Computed values

With DFT-r2SCAN, we obtain for zircon-type yttrium orthovanadate a formation energy from the elements of -3.3 eV per atom.

With r2SCAN+D3(BJ), we obtain for CH3N3O2Se (space group P-1) a formation energy from the elements of 0.1 eV per atom.

With MACE-MPA-0 (machine-learned potential), we obtain for Au2 Cd1 Ge1 S4 (space group Amm2) (remark: doubtful: it relaxed to a cell whose proportions differ from the given one's by over 8%) a formation energy from the elements of -0.1 eV per atom.

Calculations on Ag2 P4 Pb3 Zn2 (space group P-3m1) with DFT-PBEsol yield a formation energy from the elements of 0.0 eV per atom.

Calculations on WTiS2Se2 (space group P3m1) with rev-vdW-DF2 yield a formation energy from the elements of -0.9 eV per atom.

Calculations on Ag2 Ge1 O4 Sr1 (space group I222) with SevenNet-0 (machine-learned potential) yield a formation energy from the elements of -1.4 eV per atom.

With r2SCAN+D3(BJ), we obtain for S2 Se8 Sn3 Zr2 (space group P3m1) a formation energy from the elements of -0.9 eV per atom.

Calculations on Ge2 Hf1 Zr2 (space group P3m1) with DFT-r2SCAN yield a formation energy from the elements of -0.3 eV per atom.